Calculated properties

body-centered cubic Au, (1 1 1) facet, 5.6 Å film; PBEsol; density of states within about 0.2 eV of the Fermi level: 0.223 states/eV per atom
TiTaAl6 (Cmmm), In substituting for Al (site 3 of 3), 1 in 24; r2SCAN; lattice constant a: 5.443 Å; lattice constant b: 8.585 Å; lattice constant c: 5.431 Å; mean distance from the doped site to its 12 nearest neighbours: 2.874 Å; change in volume per atom: 1.479 %
beta-Lu₂Si₂O₇, (1 1 0) facet, 10.6 Å film; PBE (remark: doubtful: it includes the strain energy of another functional's geometry); surface energy: 0.91 J/m²
RuZnB4 (Pmm2), neutral H interstitial, 24-atom cell, from the pure elements; PBE; formation energy: 0.60 eV